Computed values

crystal  space group  case  method  remark  result  lab value
trigonal Ti$_2$SiMoC$_4$  P3m1, #156  B$_{C}$ center (next to 1 Si and 3 Ti), sublattice concentration 1/16  LAK  doubtful: it includes the strain energy of another functional's geometry  substitution energy 2.1 eV  -
rhombohedral Sc$_2$Se$_3$ (scandium(III) selenide)  R$\bar{3}$, #148  Sn$_{Sc}$ center (site 3 of 3), sublattice concentration 1/16  GGA-PBEsol  -  calculated gap between filled and empty levels 0.000 eV  -
tetragonal Cs$_2$AuH$_5$  I4mm, #107  Rb$_{Cs}$ center, sublattice concentration 1/8  HSE  doubtful  calculated widest gap near the Fermi level 2.284 eV  -
orthorhombic IrNi$_5$(010) surface  Amm2, #38  t$_{film}$ = 6.4 Å  r²SCAN  -  work function 4.5 eV  -
LaCu10In  Pmmm  Pt substituting for Cu (site 3 of 5), 1 in 20  r²SCAN  -  density of states within about 0.4 eV of the Fermi level 0.396 states/eV per atom  -
IrIn  C2/m  (010) surface, 6.7 Å film  r²SCAN+SOC  -  work function 4.7 eV  -
hexagonal Sc$_6$RuTeSe  P$\bar{6}$, #174  -  r²SCAN+rVV10  -  density of states within about 0.4 eV of the Fermi level 0.901 states/eV per atom  -
cubic HfU$_3$N$_4$  Pm$\bar{3}$m, #221  -  HISS  doubtful  volume 14 Å³/atom  -
cubic HgTe (mercuric telluride)  F$\bar{4}$3m, #216  Ni$_{Hg}$ center, sublattice concentration 1/16  MS-PBEl  doubtful: the moment doesn't fit the electron count, so bands are partly filled on this k-mesh  net spin moment of the cell 1.24 μB; largest spin moment on one atom 0.822 μB  -
trigonal Sr$_3$ScTa$_2$O$_9$  P$\bar{3}$m1, #164  Ba$_{Sr}$ center (site 2 of 2), sublattice concentration 1/6  r²SCAN+SOC  doubtful: it includes the strain energy of another functional's geometry  substitution energy -0.1 eV  -
MgHgTe2  C2/c  Se substituting for Te, 1 in 16  r²SCAN  -  lattice constant a 7.516 Å; lattice constant b 4.997 Å; lattice constant c 14.10 Å; mean distance from the doped site to its 3 nearest neighbours 2.582 Å; change in volume per atom -1.247 %  -
rhombohedral arsenic tritelluride  -  Be$_{Te}$ center (6-fold site), sublattice concentration 1/21  rVV10  -  calculated widest gap near the Fermi level 0.202 eV; calculated gap between filled and empty levels 0.000 eV  undoped As2Te3 (amorphous): optical gap = 0.83 eV (298 K, from (αħω)^1/2 extrapolation)